Calculations on orthorhombic Sn₂F₃Br [No. 63] with DFT (PBEsol) yield a direction-averaged hole mass mh (harmonic mean) of 0.730 mₑ.
Calculations on rhombohedral SrMg₂Sb₂O₈ [No. 148] with r2SCAN+D3(BJ) yield a direction-averaged hole mass mh (harmonic mean) of 2.659 mₑ.
With DFT (PBEsol), we obtain for Na2Al2PoTe3 [Fmm2] (remark: doubtful) a direction-averaged hole mass mh (harmonic mean) of 0.438 mₑ.
Calculations on rhombohedral Na₂Li₂BaP₂ [No. 166] with WC yield a direction-averaged hole mass mh (harmonic mean) of 0.426 mₑ.
Calculations on orthorhombic MgZn₅Se₆ [No. 25] with DFT (PBEsol) yield a direction-averaged hole mass mh (harmonic mean) of 0.258 mₑ, a Hill shear modulus of 25.43 GPa, a polycrystalline Young's modulus (Hill) of 67.07 GPa, a polycrystalline Poisson's ratio ν (Hill average) of 0.319 and a vL (polycrystal) of 4.382 km/s.
With hybrid DFT (HSE06), we obtain for monoclinic Na₂LiVS₂Se₂ [No. 3] (remark: doubtful) a direction-averaged hole mass mh (harmonic mean) of 2.819 mₑ.
Calculations on tetragonal Ba₂PbSrO₄ [No. 123] with r2SCAN+rVV10 yield a direction-averaged hole mass mh (harmonic mean) of 0.217 mₑ.
Calculations on orthorhombic Na₂SiS₃ [No. 36] with r2SCAN+D3(BJ)-ATM yield a direction-averaged hole mass mh (harmonic mean) of 1.263 mₑ.